DFT results

F on Si(111) at +1.2% strain | PBEsol (remark: counted from the hydrogen-terminated face) | induced surface stress -0.354 N/m